Computed values

rhombohedral lanthanum aluminate in R-3c, N–N complex (NO–NO), q = +4, point group C1 by r2SCAN (remark: the structure may be metastable in r2SCAN) -> N–N bond length at the defect 1.118 Å, net μ_spin 0 Bohr magnetons
amorphous ternary oxide containing indium and zinc in a mole ratio of 1 to 5, In atom (with a share of the trapped electrons; neighbours O at 2.13, 2.22, 2.29 and 2.34 Å; nearest metal Zn at 2.55 Å; 1.93 Å from the defect) at an O vacancy with one H 4.0 Å away (charge -1; as H on metal; the missing O was bonded to 4 Zn; the metals nearest to the vacant site are In at 1.9 Å, Zn at 2.0 Å, Zn at 2.0 Å, Zn at 2.0 Å and In at 3.2 Å) by LAK ΔSCF on r2SCAN geometries (remark: not checked against measurements; a learned potential made the glass; it may ionize in a larger cell; metals trap two of the electrons, and in HSE06 such forms are almost never as stable as charge +1; without the cell's charged background, about 0.2 eV higher per unit of positive charge) -> ΔEB(In 3d) with respect to the pristine-film In average -0.45 eV
an extra Pb atom in organosilicate glass (SiCOH) with CH2 as a quarter of its bridges, charge 0, mean over cells by r2SCAN (remark: the glass is a bond-switching model) -> QTAIM charge of Pb at the transition state of migration 0.68 e, net spin moment at the transition state of migration 0.0 Bohr magnetons, closest-atom distance from Pb in the transition-state configuration for migration 1.91 Å, E_strain(TS) of the amorphous host, migration 3.13 eV
amorphous In-Ga-Zn oxide (In:Ga:Zn = 2:3:1), O atom (bonded to 2 In and 1 Ga at 1.84 to 2.19 Å), defect-free, quenched sample 7 by LAK on r2SCAN geometries (remark: such values missed their lab check; a learned potential made the glass) -> ¹⁷O C_Q 5.01 MHz
Cu monomer on Al(111) with a quarter of the first-layer atoms replaced by Ga by transition-state theory on r2SCAN+rVV10 (remark: not checked against measurements; the adatom is metastable, as it's lower once it enters or rearranges the surface; the added element's arrangement is assumed) -> surface-diffusion hop rate per path, lowest-barrier direction, 25 °C 5.1e+10 s⁻¹, surface-diffusion hop rate per path, lowest-barrier direction, 100 °C 1.1e+11 s⁻¹
the reaction HCOOH* → COOH* + H* on Ir(111) precovered with 1.2 (EtCp) per nm², 1.61 nm² cell by RPBE//rev-vdW-DF2 (remark: the reactant is unbound in this method, so this means little) -> energy barrier for the surface reaction from the adsorbed initial state 0.66 eV
Si–O bond cleavage in SiF3-OHf(OH)3 (hafnium silicate cluster model) by OH⁻ in aqueous solution, plus 3 explicit H2O, etchant conc. 1 M, proceeding associatively by ωB97M-V/SMD//B3LYP-D4 (remark: this method missed its lab check; the change with temperature is unreliable; the metal has fewer neighbors than in many solids, so may react far more easily than its film; the metal may hold too few waters; forms with a further bridge, which can be much lower, were left out) -> Gibbs free energy barrier at 80 °C (largest rise from the reactants or any preceding minimum) 46.1 kJ mol⁻¹, common logarithm of the transition-state theory (TST) rate per bond per second in 1 molar etchant at 80 °C 6.0
SiO2(101) (α-cristobalite, 4.9 single silanols/nm²), reaction Zn-O-H* + InMe3 → Zn-O-InMe2* + CH4 (next cycle's ligand exchange; following O-H* + ZnMe2 → O-ZnMe* + CH4 and then O-ZnMe* + H2O → O-Zn(OH)* + CH4; the grafted Zn is bonded to one O and one OH of the surface), computational cell spanning 1.63 nm^2 by HSE06-D3(BJ)//r2SCAN+rVV10 with a ωB97M-V cluster correction (remark: not checked against measurements; other bonds change too) -> energy of reaction ΔEr (reactants and products both separated) -1.53 eV, pre-desorption reaction energy E_rxn (vs. separated reactants) -1.65 eV, ΔE for desorption of the volatile product 0.12 eV